Crystal & Symmetry & Case & Functional & Remark & Result \\
\hline
C16H12N8Se2 & P-1 & - & HSE06+D3 & - & cell volume per atom 11 A^3/atom \\
Sn3TiSe8 & - & 2D slab & LDA & - & density of states within about 0.2 eV of the Fermi energy 0.178 states/eV per atom \\
Ga4NAs3 & Pmm2 & - & r²SCAN & - & E_form -0.3 eV/atom \\
Sc2Sr3O5Te & P4/mmm & - & SCAN & doubtful: it includes the strain energy of another functional's geometry & E_form -3.3 eV/atom \\